| Compound | System | Functional | Remark | Hf 4f7/2 binding energy shift relative to the substrate peak [eV] | Initial-state part of BE(Hf 4f7/2) − BE(substrate Hf 4f7/2) [eV] | Final-state contribution to the Hf 4f7/2 core-level shift relative to the substrate peak [eV] |
|---|---|---|---|---|---|---|
| hydroxylated monoclinic HfO₂(001) surface (7.6 bridging OH/nm²) | Hf atom (in Cl2Hf; bonded to 2 Cl, and to 3 O of the surface) of the adsorbed product of the step O-H* + O-HfCl3* → (O)2HfCl2* + HCl (earlier: HfCl4 binds at O-H and loses Cl as HCl), coverage 0.95 per nm² | r2SCAN ΔSCF on r2SCAN+rVV10 geometries | its lab check passed, but had no case like this; the product may have lower forms; less sure for a transition metal in a compound | 0.24 | -0.02 | 0.26 |